| Crystal | Case | Method | Remark | Stable charge state q for any E$_F$ in the a-Si$_3$N$_4$ gap [e] |
|---|---|---|---|---|
| N dangling bond (backed by two Si) with added H near the interface of SiO2 on Si3N4 (model 2) | within non-crystalline Si$_3$N$_4$, 1.6 Å from interface no. 2 | r²SCAN | one site in one model; shallow levels aren't counted; a lower structure may be missing | 0.00 |